Computed values

monoclinic Cu10PtCo [C2/m] (pressurized to 6 GPa) was studied in PBEsol+SOC, where its magnetization M equals 0.10 μB/atom. orthorhombic Mn3PtB2 [Fmm2] was studied in r²SCAN, where its magnetization M equals 1.64 μB/atom.